chlorine interstitial close to the amorphous Al2O3/amorphous InGa3Zn2O8 interface, 1.3 Å into the amorphous InGa3Zn2O8 from interface 2, bonded to 1 Ga + 1 In + 1 Zn at charge +1, bonded to 1 Ga + 1 Zn at charge -1 / HSE06 (remark: one site in one model; a metastable level; the glass itself may hold the carrier; includes a wider rearrangement of the stack; involves a charge at which the stack's own anions bond to each other; the defect moves or rebonds away from this site; not converged with the cell's size; this method missed its lab check) / trap energy ET − EV for the +1/0 transition, with respect to the a-InGa3Zn2O8 valence band: 2.17 eV / thermodynamic transition level (+1/0), energy below the conduction band minimum of amorphous InGa3Zn2O8: 0.69 eV / trap energy ET − EV for the +1/0 transition, with respect to the a-Al2O3 valence band: 1.79 eV / thermodynamic transition level (+1/0), energy below the conduction band minimum of amorphous Al2O3: 3.65 eV